We ran DD-RSH-CAM on a Cu interstitial defect in rhombohedral lithium niobate in R3c (remark: a lower state may be missing; less sure for a partly filled d or f shell; the guest may have taken a host atom's site; this method missed its lab check) and found that its transition level above valence band (+2/+1) is 4.82 eV, its transition level below conduction band (+2/+1) is 1.48 eV, its transition level above valence band (+1/0) is 5.25 eV and its transition level below conduction band (+1/0) is 1.05 eV.
We ran HSE on Cd on the Sn site in rutile tin dioxide (remark: the host's gap may be too narrow) and found that its transition level above valence band (0/-1) is 0.93 eV, its transition level below conduction band (0/-1) is 1.93 eV, its transition level above valence band (-1/-2) is 1.29 eV and its transition level below conduction band (-1/-2) is 1.57 eV.
We ran HSE on Cu_Te defect in a free-standing 2H-MoTe2 monolayer (remark: such values missed their lab check) and found that its transition level above valence band (+1/0) is 0.34 eV, its transition level below conduction band (+1/0) is 1.23 eV, its transition level relative to the vacuum level (+1/0) is -4.88 eV, its transition level above valence band (0/-1) is 0.96 eV, its transition level below conduction band (0/-1) is 0.61 eV and its transition level relative to the vacuum level (0/-1) is -4.26 eV.
When the N_O defect in amorphous Ga2O3 (averaged across sites) is calculated with r²SCAN (remark: a learned potential made the glass; not checked against measurements, and a related check on crystals missed), the transition level above valence band (+1/-1) is 1.05 eV.
When F on O's site next to a vacancy of Zr in HfZrO4 in Pc (an ordered alloy, in its lowest form at each charge) is calculated with r²SCAN (remark: its two charges lie on unlike sites or axes; not checked against measurements), the transition level above valence band (-1/-3) is 0.84 eV, the pressure coefficient of the transition level's height above the valence band (-1/-3) is 7 meV/GPa and the pressure coefficient of the transition level's depth below the conduction band (-1/-3) is 6 meV/GPa.
When a N interstitial defect in B1 magnesium oxide is calculated with r2SCAN with HSE06 band edges (remark: a lower state may be missing; an unsure finite-size correction; the carriers may be the host's own; a charge may not be stable; the host's gap may be too narrow), the transition level above valence band (+3/+1) is 0.35 eV and the transition level below conduction band (+3/+1) is 6.19 eV.
We ran r2SCAN+rVV10 on OH on P's site in free-standing monolayer phosphorene (remark: the carrier is lower when delocalised; such values missed their lab check) and found that its transition level above valence band (0/-1) is 1.75 eV, its transition level below conduction band (0/-1) is -0.71 eV and its transition level relative to the vacuum level (0/-1) is -3.45 eV.
We ran HSE on Ca on the Si site in ordered Ge0.25Si0.75 in P-4m2 (ordered alloy, host site 2g (neighbors: 2 × Si, 2 × Ge, ⟨d⟩ = 2.38 Å)) (remark: may be too deep; this method missed its lab check) and found that its transition level above valence band (0/-1) is 0.40 eV and its transition level below conduction band (0/-1) is 0.52 eV.
We ran dielectric-dependent range-separated hybrid r2SCAN on Ta on Mo's site beside O on S's site in free-standing monolayer 2H-MoS2 (remark: such values missed their lab check) and found that its transition level above valence band (+1/0) is 0.12 eV, its transition level below conduction band (+1/0) is 2.64 eV, its transition level relative to the vacuum level (+1/0) is -6.54 eV, its transition level above valence band (0/-1) is 1.08 eV, its transition level below conduction band (0/-1) is 1.67 eV and its transition level relative to the vacuum level (0/-1) is -5.58 eV.
When interstitial Au in HfO2 in Pca21 is calculated with G₀W₀@r2SCAN + r2SCAN relaxation energies (remark: a lower state may be missing; spin-orbit coupling matters here, and is left out; less sure for a partly filled d or f shell; the carriers may be the host's own; an unsure finite-size correction; a charge may not be stable; the host's gap may be too narrow; not converged with the cell's size; not checked against measurements), the transition level above valence band (+4/+3) is 0.05 eV.
When Pd on the Y site in cubic yttrium oxide in Ia-3 (Wyckoff 8a site, 6-fold coordinated by O, mean neighbour distance 2.28 Å) is calculated with r2SCAN with HSE06 band edges (remark: less sure for a partly filled d or f shell; a charge may not be stable; the host's gap may be too narrow), the transition level above valence band (-1/-2) is 3.98 eV, the transition level below conduction band (-1/-2) is 1.67 eV, the transition level above valence band (-2/-3) is 4.08 eV and the transition level below conduction band (-2/-3) is 1.57 eV.
We ran HSE on the O-site N dopant in amorphous InGaZnO (In/Ga/Zn = 2/3/1) (at the oxygen site bound to gallium at 1.81 and 1.87 Å and to indium at 2.25 Å before defect formation) (remark: a learned potential made the glass; not checked against measurements, and a related check on crystals missed; one site in one model) and found that its transition level above valence band (+1/-1) is 1.42 eV.
We ran rev-vdW-DF2 on intralayer interstitial H in free-standing monolayer MoSe2 (2H phase) (remark: such values missed their lab check) and found that its transition level above valence band (+1/0) is 1.01 eV, its transition level below conduction band (+1/0) is 0.48 eV, its transition level relative to the vacuum level (+1/0) is -4.52 eV, its transition level above valence band (0/-1) is 1.72 eV, its transition level below conduction band (0/-1) is -0.23 eV and its transition level relative to the vacuum level (0/-1) is -3.81 eV.
When yttrium-doped penta-PdSe2 monolayer, yttrium on the palladium site, free-standing is calculated with rev-vdW-DF2 (remark: such values missed their lab check), the transition level above valence band (+1/0) is 0.42 eV, the transition level below conduction band (+1/0) is 0.97 eV, the transition level relative to the vacuum level (+1/0) is -5.18 eV, the transition level above valence band (0/-1) is 0.86 eV, the transition level below conduction band (0/-1) is 0.54 eV and the transition level relative to the vacuum level (0/-1) is -4.74 eV.
We ran r2SCAN+rVV10 on magnesium ad-atom on a free-standing single sheet of hexagonal BN (remark: such values missed their lab check) and found that its transition level above valence band (+1/0) is 0.88 eV and its transition level relative to the vacuum level (+1/0) is -5.16 eV.
We ran r2SCAN+rVV10 on Hf on W's site in free-standing monolayer 2H-WS2 (remark: such values missed their lab check) and found that its transition level above valence band (0/-1) is 0.71 eV, its transition level below conduction band (0/-1) is 1.26 eV, its transition level relative to the vacuum level (0/-1) is -5.24 eV, its transition level above valence band (-1/-2) is 1.77 eV, its transition level below conduction band (-1/-2) is 0.21 eV and its transition level relative to the vacuum level (-1/-2) is -4.19 eV.